DFT results

Q: What does DFT (PBEsol) give for V<sub>5</sub>Au (space group Cmmm, No. 65)?
A: The B<sub>0</sub> is 203 GPa.

Q: What does DFT (PBEsol) give for Ti<sub>3</sub>Ru<sub>2</sub>Fe (space group P4/mmm, No. 123)?
A: The B<sub>0</sub> is 225 GPa.